First-principles data

Within DFT (PBEsol), a tetragonal Ba₃In₂O₄S₂(101) slab in I4/mmm (d_slab = 8.4 Å) is found to have a computed band gap of 0.58 eV.